First-principles data

crystal  space group  theory  remark  energy of mixing ΔE_mix (reference states: PdNb2Se6 and PdNb2Te6, both in space group C2/m) [meV atom⁻¹]
Nb2PdSe2Te4  Cm  PET-OMat-S (machine-learned potential)  doubtful: it includes the strain energy of another functional's geometry  0.434